- Cu₂Hf(101̄1) surface [P6/mmm], 20.1 Å film: r²SCAN WF 4.21 eV
- YCu2Zn [Pnma], (100) surface, 3.4 Å film: MVS WF 3.80 eV